DFT results

When orthorhombic O₈VW₃ (Immm) is calculated with r²SCAN, the longest W bond length in the first coordination shell is 2.091 Å.

We ran r²SCAN on orthorhombic ordered W₀.₇₅Mo₀.₂₅O₃ (Pmm2) and found that its longest W bond length in the first coordination shell is 1.901 Å.

We ran r2SCAN+D3(BJ) on monoclinic NbS₅TeW₂ (Cm) (biaxially strained by -0.5% in the (010) plane) and found that its longest W bond length in the first coordination shell is 2.714 Å and its out-of-plane strain normal to (010) is 0.143 %.

When orthorhombic ordered Mo₀.₇₅W₀.₂₅Te₂ (Imm2) is calculated with r2SCAN+rVV10, the longest W bond length in the first coordination shell is 2.726 Å.

We ran HSE on orthorhombic tungstia (Pbcn) (biaxially strained by -2% in the (001) plane) and found that its longest W bond length in the first coordination shell is 2.152 Å.

We ran r²SCAN on orthorhombic Si₂TiW (Pmn2₁) (biaxially strained by -1.2% in the (010) plane) and found that its longest W bond length in the first coordination shell is 2.560 Å and its out-of-plane strain normal to (010) is 1.165 %.

When monoclinic B₄Cr₃W (Pc) (biaxially strained by -1.2% in the (001) plane) is calculated with r²SCAN, the longest W bond length in the first coordination shell is 2.329 Å and the out-of-plane strain normal to (001) is 0.735 %.

When B19 IrW is calculated with r²SCAN, the longest W bond length in the first coordination shell is 2.799 Å.

We ran r²SCAN on orthorhombic AlO₄W (Cmmm) and found that its longest W bond length in the first coordination shell is 2.006 Å.

We ran r²SCAN on TaW3 (Immm) (+3% biaxial strain in the (100) plane) and found that its longest W bond length in the first coordination shell is 2.841 Å and its out-of-plane strain normal to (100) is -2.166 %.

When orthorhombic Co₅RuW₂ (Amm2) is calculated with r²SCAN, the longest W bond length in the first coordination shell is 2.645 Å.

When WInOBr4 (C2/m) (-3% biaxial strain in the (100) plane) is calculated with rev-vdW-DF2, the longest W bond length in the first coordination shell is 1.847 Å and the out-of-plane strain normal to (100) is 2.106 %.